Within rev-vdW-DF2, a neutral hafnium vacancy in WHfS2Te2 [P-6m2, no. 187] (24 atoms per supercell) is found to have a mean outward NN displacement Δr around the defect of -0.058 angstrom and a greatest distance moved by any host atom of 0.567 angstrom. Within PBE0, Bi2Se3 [C2/m] is found to have a calculated bandgap of 1.2 eV. Experiment gives Bi2Se3 (tetradymite type, R-3m) a band gap of 0.28 eV. The (010) surface of PtInSn [Pmmn] (4.5 Å film) was studied in MACE-MPA-0 (machine-learned potential), where its γ_surf equals 0.7 J/m^2. A neutral lithium-on-niobium antisite defect in Li2NbSbO6 [R3, no. 146] (40 atoms per supercell) was studied in GGA-PBE, where its mean outward NN displacement Δr around the defect equals 0.110 angstrom and its greatest distance moved by any host atom equals 0.360 angstrom. Neutral hydrogen in an interstitial position in HfZrSe2Te2 [P3m1, no. 156] (24 atoms per supercell) was studied in PBE+D3(BJ), where its average DOS within approximately ±0.4 eV of the Fermi level equals 0.270 states/eV per atom. CuSn4AuBi4(100) [C2, no. 5] (13.2 Å thick film) was studied in PBE+D3(BJ) (remark: doubtful: it includes the strain energy of another functional's geometry), where its γ_surf equals 0.7 J/m^2. vacancy-ordered double perovskite Cs2SnBr6 [Fm-3m] was studied in PET-OMat-S (machine-learned potential), where its formation energy equals -1.4 eV atom⁻¹. Within GGA-PBEsol, Sc2AlGaO6 [R3, no. 146] is found to have a mean atomic volume of 10 Å^3/atom.